First-principles data

Ag2CdGeSe3Te (space group Cm), (010) surface, 4.2 Å film
functional: DFT-r2SCAN
surface energy: 0.4 J m⁻²

KRb2As (space group P63/mmc), (0001) slab, 10.7 Å slab
functional: rMS-RPBEl
remark: doubtful: it includes the strain energy of another functional's geometry
surface energy: 0.1 J m⁻²

Rh2FeTi3 (space group P4/mmm), (110) slab, 6.2 Å slab
functional: r²SCAN+rVV10
surface energy: 2.5 J m⁻²

Mg2ZnN2 (space group I4/mmm), (110) surface, 11.1 Å film
functional: DFT (LDA)
remark: doubtful: the cell isn't fully relaxed
surface energy: 0.8 J m⁻²